## reduced-density amorphous InGaZnO4 (ρ = 5.24 g cm⁻³), In atom (bonded to 6 O at 2.14 to 2.29 Å), no defects, quench #6
LAK on r2SCAN geometries results
remark: such values missed their lab check, which had only other elements; a learned potential made the glass
quadrupole coupling C_Q of ¹¹⁵In: 98 MHz